{"compound": "orthorhombic Ta-Pd compound Ta₄Pd", "space_group": "Fmmm", "system": "(010) slab, 9.0 Å film", "method": "DFT (r2SCAN)", "density of states N(E) averaged over approximately E_F ± 0.2 eV [states/eV per atom]": 0.956}
{"compound": "tetragonal titanium nickel germanide (TiNiGe₂)", "space_group": "P4/nmm", "method": "DFT (r2SCAN)", "density of states N(E) averaged over approximately E_F ± 0.2 eV [states/eV per atom]": 0.732}
{"compound": "Ta2Cr", "space_group": "I4/mmm", "system": "(001) surface, 4.8 Å film", "method": "DFT (PBEsol)", "density of states N(E) averaged over approximately E_F ± 0.2 eV [states/eV per atom]": 0.880}
{"compound": "monoclinic NbHf₄C₂N₃", "space_group": "Cm", "system": "(010) slab, 4.5 Å film", "method": "r2SCAN+D3(BJ)", "density of states N(E) averaged over approximately E_F ± 0.2 eV [states/eV per atom]": 0.368}
{"compound": "Sc4C2SbTe", "space_group": "P-6m2", "method": "TM", "density of states N(E) averaged over approximately E_F ± 0.2 eV [states/eV per atom]": 0.298}
{"compound": "monoclinic Bi₃Sb₂Te₂", "space_group": "C2/m", "method": "MVS", "density of states N(E) averaged over approximately E_F ± 0.2 eV [states/eV per atom]": 0.227}
{"compound": "YZnNiGe2", "space_group": "I-4m2", "system": "(100) surface, 6.0 Å film", "method": "DFT-LDA", "remark": "doubtful", "density of states N(E) averaged over approximately E_F ± 0.2 eV [states/eV per atom]": 0.576}
{"compound": "monoclinic Zr-Pd-Au compound ZrPd₆Au₂", "space_group": "C2/m", "method": "TASK", "density of states N(E) averaged over approximately E_F ± 0.2 eV [states/eV per atom]": 0.339}
{"compound": "tetragonal Zr-Ru-Ni compound Zr₅Ru₄Ni", "space_group": "P4/mmm", "system": "(110) slab, 9.1 Å film", "method": "DFT (r2SCAN)", "density of states N(E) averaged over approximately E_F ± 0.2 eV [states/eV per atom]": 0.724}
{"compound": "Ca4Mg", "space_group": "P-421c", "system": "(001) surface, 7.7 Å film", "method": "DFT-LDA", "density of states N(E) averaged over approximately E_F ± 0.2 eV [states/eV per atom]": 1.321}
{"compound": "tetragonal Ta-Co compound TaCo₃", "space_group": "I4/mmm", "system": "(100) slab, 7.2 Å film", "method": "hybrid DFT (HSE06)", "density of states N(E) averaged over approximately E_F ± 0.2 eV [states/eV per atom]": 0.226, "spin polarization near E_F [%]": -9.18, "highest spin moment of any atom [Bohr magnetons]": 1.960}
{"compound": "tetragonal magnesium silicide (Mg₃Si₂)", "space_group": "P4₃2₁2", "system": "(100) slab, 5.2 Å film", "method": "hybrid DFT (HSE06)", "density of states N(E) averaged over approximately E_F ± 0.2 eV [states/eV per atom]": 0.151}
{"compound": "Hf2S", "space_group": "P63/mmc", "system": "(11-20) surface, 10.0 Å film", "method": "hybrid DFT (HSE06)", "density of states N(E) averaged over approximately E_F ± 0.2 eV [states/eV per atom]": 0.368}
{"compound": "Ta8Zn", "space_group": "I4/mmm", "system": "(100) surface, 9.6 Å film", "method": "hybrid DFT (HSE06)", "density of states N(E) averaged over approximately E_F ± 0.2 eV [states/eV per atom]": 0.487}
{"compound": "rhombohedral tin carbide (SnC)", "space_group": "R3̄m", "method": "DFT (r2SCAN)", "density of states N(E) averaged over approximately E_F ± 0.2 eV [states/eV per atom]": 0.086}
{"compound": "tetragonal palladium cobalt germanide (PdCo₂Ge₂)", "space_group": "P4/mbm", "system": "(101) slab, 8.8 Å film", "method": "optB88-vdW", "density of states N(E) averaged over approximately E_F ± 0.2 eV [states/eV per atom]": 0.830, "spin polarization near E_F [%]": -23.03, "highest spin moment of any atom [Bohr magnetons]": 1.285}
{"compound": "monoclinic Ca-Pd-Bi compound Ca₃Pd₄Bi₂", "space_group": "C2/m", "system": "(001) slab, 8.9 Å film", "method": "r2SCAN+SOC", "density of states N(E) averaged over approximately E_F ± 0.2 eV [states/eV per atom]": 0.306}
{"compound": "tetragonal strontium scandium phosphide (SrScP)", "space_group": "P4/nmm", "system": "(100) slab, 10.4 Å film", "method": "DFT (r2SCAN)", "density of states N(E) averaged over approximately E_F ± 0.2 eV [states/eV per atom]": 0.764}
{"compound": "tetragonal Ir-Rh compound Ir₃Rh₂", "space_group": "I4/mmm", "system": "(110) slab, 5.7 Å film", "method": "vdW-DF", "density of states N(E) averaged over approximately E_F ± 0.2 eV [states/eV per atom]": 1.417}
{"compound": "BaMnCoP2", "system": "(100) film, about 8 Å thick, with Ni for the outermost Mn", "method": "DFT (PBEsol)", "density of states N(E) averaged over approximately E_F ± 0.2 eV [states/eV per atom]": 0.625, "spin polarization near E_F [%]": -24.57, "highest spin moment of any atom [Bohr magnetons]": 0.994}
{"compound": "orthorhombic scandium gold silicide (ScAu₂Si)", "space_group": "Cmcm", "system": "(110) slab, 11.1 Å film", "method": "hybrid DFT (HSE06)", "density of states N(E) averaged over approximately E_F ± 0.2 eV [states/eV per atom]": 0.345}
{"compound": "Z-phase CrNbN", "system": "(110) slab, 4.2 Å film", "method": "mBEEF", "density of states N(E) averaged over approximately E_F ± 0.2 eV [states/eV per atom]": 0.532}
{"compound": "MoCo3", "space_group": "Pmmn", "method": "optB88-vdW", "density of states N(E) averaged over approximately E_F ± 0.2 eV [states/eV per atom]": 0.951, "spin polarization near E_F [%]": -8.75, "highest spin moment of any atom [Bohr magnetons]": 0.686}
{"compound": "orthorhombic CdPb₂SeTe₂", "space_group": "Imm2", "method": "r2SCAN+SOC", "density of states N(E) averaged over approximately E_F ± 0.2 eV [states/eV per atom]": 0.040}
{"compound": "Hf-Zr-Mo compound HfZrMo", "system": "(100) slab, about 8 Å thick, with Ti for the outermost Zr", "method": "DFT-LDA", "density of states N(E) averaged over approximately E_F ± 0.2 eV [states/eV per atom]": 1.357}
{"compound": "cubic titanium tin oxide (Ti₆Sn₂O)", "space_group": "Fm3̄m", "system": "(111) slab, 19.1 Å film", "method": "DFT (PBEsol)", "density of states N(E) averaged over approximately E_F ± 0.2 eV [states/eV per atom]": 1.254}
{"compound": "tantalum ruthenium rhodium germanide (TaRuRhGe)", "system": "(100) slab, about 8 Å thick, with Co for the outermost Rh", "method": "DFT (r2SCAN)", "density of states N(E) averaged over approximately E_F ± 0.2 eV [states/eV per atom]": 0.509}
{"compound": "rhombohedral gold tin antimonide (AuSn₂Sb)", "space_group": "R3̄m", "method": "LDA (VWN)", "density of states N(E) averaged over approximately E_F ± 0.2 eV [states/eV per atom]": 0.444, "mean magnitude of the group velocity on the Fermi surface [10⁵ m/s]": 9.511}
{"compound": "In2Te", "space_group": "C2/m", "method": "DFT (PBEsol)", "density of states N(E) averaged over approximately E_F ± 0.2 eV [states/eV per atom]": 0.410}
{"compound": "tetragonal Ru-Ir compound RuIr₄", "space_group": "I4/m", "method": "MGGAC", "density of states N(E) averaged over approximately E_F ± 0.2 eV [states/eV per atom]": 0.859}
{"compound": "InAlTe3", "space_group": "R3m", "system": "sheet, 2 layers", "method": "vdW-DF3-opt1", "density of states N(E) averaged over approximately E_F ± 0.2 eV [states/eV per atom]": 0.355}
{"compound": "rock-salt ZrN", "system": "(110) slab, 9.7 Å film", "method": "r2SCAN+SOC", "density of states N(E) averaged over approximately E_F ± 0.2 eV [states/eV per atom]": 0.378}